Calculated properties

According to derived from AMSET without the carriers' screening of phonons (r2SCAN's bands fitted to HSE06's, with spin-orbit coupling), and from the phonons' Boltzmann equation (r2SCAN+rVV10), tin(II) sulfide (SnS) [P2$_1$3] (temperature: 300, bands: hse06, carriers: holes, doping: 19) has a ZT_max (p-type, T = 300 K, calculated κ$_{ph}$) of 0.13. According to derived from AMSET without the carriers' screening of phonons (r2SCAN's bands fitted to HSE06's, with spin-orbit coupling), and from the phonons' Boltzmann equation (r2SCAN+rVV10), Cu$_2$CdP$_8$ [P2$_1$/c] (temperature: 300) has a ZT_max (p-type, T = 300 K, calculated κ$_{ph}$) of 0.29. At the derived from AMSET without the carriers' screening of phonons (r2SCAN's bands fitted to HSE06's, with spin-orbit coupling), and from the phonons' Boltzmann equation (r2SCAN+rVV10) level, KAg3Sn4Si6As12 [R3m] (temperature: 300) shows a ZT_max (p-type, T = 300 K, calculated κ$_{ph}$) of 0.53.